When RbC8 (rubidium graphite) (Fddd, No. 70) (+1.2% uniaxial strain along [010]) is calculated with PBE (remark: doubtful), the density of states within about 0.4 eV of the Fermi level is 0.189 states/eV per atom.